Simulation summary

With r²SCAN, we obtain for Sb at an W site in a-W2C (averaged over the different sites) (remark: a learned potential made the glass) a Bader effective charge of Sb, positive for electron loss of 0.10 e, an atomic volume of Sb from Bader analysis of 18.1 Å^3, an atomic magnetic moment of Sb of 0 Bohr magnetons and a distance between Sb and the closest atom of 2.49 Å.

Calculations on interstitial Sb in amorphous W36Si14N50 (initially placed in the largest voids and relaxed, averaged over sites) with r²SCAN (remark: a learned potential made the glass) yield a QTAIM charge of Sb at the saddle point of the hop with the smallest migration barrier of 0.37 e, an atomic volume of Sb from Bader analysis, saddle point of the easiest hop of 21.5 Å^3, a magnetic moment of Sb at the saddle point of the lowest-barrier hop of 0 Bohr magnetons and a nearest-neighbor distance of Sb at the saddle point of the lowest-barrier hop of 2.32 Å.

With r²SCAN, we obtain for a substitutional Sb impurity (SbTa) in Ta (Im-3m) a QTAIM atomic charge q(Sb) of -1.02 e, a Sb magnetic moment of 0 Bohr magnetons, a trace of the relaxation volume tensor of 2.8 Å^3 and a nearest Sb–Ta separation of 2.94 Å.